Within LDA, neutral Va_O (next to 3 W) in MoO4W (P-6m2, #187) (pure-element reservoirs, 24-atom supercell) (remark: doubtful: it includes the strain energy of another functional's geometry) is found to have a defect formation energy of 5.30 eV. A slab cut parallel to the (110) plane of Co (~9 Å thick) was studied in PBEsol, where its net moment equals 1.69 μB per atom. I_Se (next to 3 Nb) in NbS2ScSe2 (P3m1, #156) (substituted fraction x = 1/8) was studied in LDA, where its density of states within about 0.4 eV of the Fermi level equals 0.565 states/eV per atom. Cs3KSe6 (Cm, #8) was studied in PBE, where its longitudinal speed of sound in a polycrystal equals 2.086 km/s, its transverse speed of sound in a polycrystal equals 1.195 km/s and its elastic Debye temperature equals 116.7 K. Within PBEsol, the (010) surface of Ga2AlSb3 (Imm2) (13.0 Å film) is found to have a mean distance to the nearest neighbour of 2.641 Å, a distance between the film's outermost nuclei of 11.42 Å and a shortest distance between two atoms of 2.625 Å. Within PBE, a slab cut parallel to the (100) plane of AlIn6 (t ≈ 12 Å, outermost In atoms replaced with Mg) is found to have a work function of 3.66 eV. C4GeSi5 (Cm, #8) was studied in r2SCAN, where its lattice constant a equals 5.570 Å, its lattice constant b equals 16.43 Å and its lattice constant c equals 3.162 Å. ClCrO (Pmmn, #59) was studied in optB88-vdW, where its largest spin moment on one atom equals 2.793 μB. Within PBE+D3, Cu_Hg (next to 3 Se and 1 Te) in Hg2SeTe (R3m, #160) (substituted fraction x = 1/14) is found to have a computed gap between filled and empty levels of 0.000 eV. the (0 1 0) NiPZr2 surface (P21/m, #11) (5.5 Å thick layer) was studied in LDA, where its computed band gap equals 0.00 eV. Neutral Va_Mg (6-fold site) in Mg3Sb2 (P-3m1, #164) (45-site supercell) was studied in PBEsol, where its mean outward shift of the defect site's first shell of neighbours equals 0.053 Å and its largest shift of a host atom equals 0.092 Å. Within PET-MAD-S 1.6+D3(BJ) (machine-learned potential), rhombohedral Al4C3 (R-3m, #166) is found to have an energy of formation of -0.24 eV per atom. In experiments on it, the formation enthalpy is -50 kcal/mol.